{"compound": "Si-I", "system": "selenium on a lattice site paired with an interstitial nickel atom, global-minimum configuration found for each charge state", "method": "HSE06 hybrid DFT", "V_rel (q = +1, E_F = VBM) [Å^3]": 10.1, "ΔV_rel (q = +1, E_F = E_C) [Å^3]": 7.2, "minimum dE_f/dε over defect orientations for biaxial tensile strain in the (001) plane, q = +1, E_F at the VBM [meV/%]": -100, "maximum dE_f/dε over defect orientations for biaxial tensile strain in the (001) plane, q = +1, E_F at the VBM [meV/%]": -33, "lowest slope of formation energy vs. tensile strain among defect orientations, uniaxial stress along [110], charge +1, Fermi level at the valence band maximum [meV/%]": -49, "upper limit over orientations of the formation energy vs. tensile strain slope, uniaxial stress along [110], charge +1, Fermi energy at the valence band edge [meV/%]": -1}
{"compound": "quartz (SiO2)", "space_group": "#154", "system": "oxygen-site fluorine paired with silicon-site zirconium, global-minimum configuration found for each charge state", "method": "DD-r2SCAN", "remark": "not checked against measurements", "V_rel (q = +1, E_F = VBM) [Å^3]": 9.0, "ΔV_rel (q = +1, E_F = E_C) [Å^3]": 29.7, "dE_f/dε_∥ ((001) biaxial strain, tension positive, charge state +1, E_F = E_VBM) [meV/%]": -44, "lowest slope of formation energy vs. tensile strain among defect orientations, uniaxial stress along [100], charge +1, Fermi level at the valence band maximum [meV/%]": -65, "upper limit over orientations of the formation energy vs. tensile strain slope, uniaxial stress along [100], charge +1, Fermi energy at the valence band edge [meV/%]": 30}